DFT results

formula & symmetry & functional & remark & result \\
\hline
hexagonal In$_2$ZnS$_4$ & P-3m1 & r2SCAN and r2SCAN+rVV10 & - & highest LO frequency of the IR-active modes 397 1/cm \\
cobalt manganese sulfide (Co$_4$MnS$_8$) & C2/m & r2SCAN & without LO-TO splitting & ω$_{max}$(Γ) 369 1/cm \\
rock-salt EuTe & Fm-3m & r2SCAN+rVV10 & may be too low, without LO-TO splitting & frequency of the highest phonon mode 124 1/cm \\
YSiTe$_3$ & P-31m & r2SCAN+rVV10 & - & one-dimensional rms displacement of Y atoms at 298 K 0.119 Å; one-dimensional rms displacement of Si atoms at 298 K 0.113 Å; one-dimensional rms displacement of Te atoms at 298 K 0.119 Å \\